Calculated properties

Formula & Case & Method & Remark & E_bind for (P_Si-Si_N)^× formed from P_Si^• + Si_N′ (> 0 is attractive) [eV] \\
\hline
beta-Si3N4 & P substituting for Si paired with a Si antisite on the N site & PBE0 & P_Si–Si_N(0) can rearrange into a lower defect; P_Si–Si_N can rearrange into a lower defect & 2.83 \\